Simulation summary

amorphous indium gallium zinc oxide with an atomic ratio of In:Ga:Zn = 3:1:2, 24 Zn atoms, quenched structure 3, no defects by r2SCAN (remark: such values missed their lab check; a learned potential made the glass) → ⁶⁷Zn C_Q magnitude averaged over all sites 23.9 MHz, mean absolute ⁶⁷Zn C_Q of the 18 ZnO4 sites 24.1 MHz, mean absolute ⁶⁷Zn C_Q of the 5 ZnO5 sites 19.2 MHz
glassy Ga2O3, one H2 molecule, lowest-energy interstitial site of one cell, centre 2.66 Å from the nearest pristine host atom, shortest contact with the host H···O 2.35 Å by PBE0-D3(BJ) on r2SCAN+rVV10 geometries (remark: not checked against measurements; a learned potential made the glass; for the intact gas, which may also react with the glass) → binding energy of the dissolved species in the host (free gas as zero, negative if bound) -0.13 eV